We ran r²SCAN on TiB$_2$ (P6/mmm) (AlB$_2$ prototype, [2$\bar{1}$$\bar{1}$0] tensile loading, all other stresses zero) (remark: past the first instability in r2SCAN) and found that its true stress at 20% tensile strain is 71.9 GPa, its true stress at 22.5% tensile strain is 74.0 GPa, its true stress at 25% tensile strain is 75.0 GPa, its true stress at 27.5% tensile strain is 74.8 GPa, its true stress at 30% tensile strain is 73.9 GPa and its true stress at 32.5% tensile strain is 72.1 GPa.
When GaN (F$\bar{4}$3m) (tensile axis ∥ [100], all other σ$_{ij}$ = 0) is calculated with PBEsol, the true stress at 30% tensile strain is 62.7 GPa and the true stress at 32.5% tensile strain is 65.8 GPa.
We ran r²SCAN on NiAl$_3$ (Pnma) (cementite-type structure, axes c < a < b, in tension along [001], other stresses relaxed) and found that its true stress at 13.8% tensile strain is 11.5 GPa, its true stress at 15% tensile strain is 11.7 GPa, its true stress at 16.2% tensile strain is 11.4 GPa and its true stress at 17.5% tensile strain is 11.2 GPa.
We ran PBEsol on Rh (Fm$\bar{3}$m) (tensile axis ∥ [221], all other σ$_{ij}$ = 0) (remark: past the first instability in r2SCAN) and found that its true stress at 8.8% tensile strain is 25.7 GPa, its true stress at 10% tensile strain is 26.4 GPa, its true stress at 11.2% tensile strain is 26.2 GPa and its true stress at 12.5% tensile strain is 24.1 GPa.
When TaN (P$\bar{6}$2m) (ε phase, tension parallel to [10$\bar{1}$0] under uniaxial-stress conditions) is calculated with PBEsol, the true stress at 1% tensile strain is 4.43 GPa, the true stress at 2.5% tensile strain is 10.7 GPa, the true stress at 5% tensile strain is 20.2 GPa, the true stress at 7.5% tensile strain is 28.5 GPa, the true stress at 10% tensile strain is 35.4 GPa and the true stress at 12.5% tensile strain is 41.0 GPa.
When RhSi (P2$_1$3) (B20 structure, uniaxial tension along [110]) is calculated with PBEsol, the true stress at 1% tensile strain is 2.51 GPa, the true stress at 2.5% tensile strain is 5.99 GPa, the true stress at 5% tensile strain is 10.9 GPa, the true stress at 7.5% tensile strain is 14.7 GPa, the true stress at 10% tensile strain is 17.3 GPa and the true stress at 11.2% tensile strain is 18.0 GPa.
We ran RPBE on PtAl$_2$ (Fm$\bar{3}$m) (fluorite structure, [100] tension superimposed on a constant hydrostatic tension of 2 GPa, other stress components relaxed, stress and strain relative to the hydrostatic state) (remark: past the first instability in r2SCAN) and found that its true stress at 55% tensile strain is 30.0 GPa, its true stress at 57.5% tensile strain is 29.6 GPa and its true stress at 60% tensile strain is 29.1 GPa.
We ran RPBE on Al$_3$Sc (Pm$\bar{3}$m) (L12, pulled along [221], free to relax laterally and in shear) and found that its true stress at 1% tensile strain is 1.59 GPa, its true stress at 2.5% tensile strain is 3.69 GPa, its true stress at 5% tensile strain is 6.42 GPa, its true stress at 7.5% tensile strain is 8.13 GPa, its true stress at 10% tensile strain is 8.72 GPa and its true stress at 12.5% tensile strain is 9.42 GPa.
We ran r²SCAN on SiC (F$\bar{4}$3m) (tensile axis ∥ [210], all other σ$_{ij}$ = 0) and found that its true stress at 15% tensile strain is 50.3 GPa, its true stress at 17.5% tensile strain is 54.7 GPa, its true stress at 20% tensile strain is 58.0 GPa, its true stress at 22.5% tensile strain is 60.0 GPa, its true stress at 25% tensile strain is 61.0 GPa and its true stress at 27.5% tensile strain is 61.4 GPa.
We ran PBEsol on CrSi$_2$ (P6$_2$22) (C40 crystal, stretched in the [10$\bar{1}$0] direction, cell otherwise free to relax) and found that its true stress at 15% tensile strain is 25.6 GPa, its true stress at 16.2% tensile strain is 25.3 GPa and its true stress at 17.5% tensile strain is 24.6 GPa.
When BAs (F$\bar{4}$3m) (pulled along [111] under a steady isostatic pressure of 4 GPa, otherwise free to deform, stress and strain zeroed after pressurization) is calculated with PBEsol, the true stress at 15% tensile strain is 33.5 GPa, the true stress at 16.6% tensile strain is 33.9 GPa, the true stress at 17.5% tensile strain is 33.9 GPa, the true stress at 18.8% tensile strain is 33.1 GPa and the true stress at 20% tensile strain is 31.5 GPa.
When Co (Fm$\bar{3}$m) (tensile axis ∥ [100], all other σ$_{ij}$ = 0) is calculated with RPBE (remark: past the first instability in PBEsol), the true stress at 30% tensile strain is 32.0 GPa, the true stress at 32.5% tensile strain is 32.1 GPa, the true stress at 35% tensile strain is 32.3 GPa, the true stress at 37.5% tensile strain is 32.6 GPa, the true stress at 40% tensile strain is 32.6 GPa and the true stress at 42.5% tensile strain is 32.5 GPa.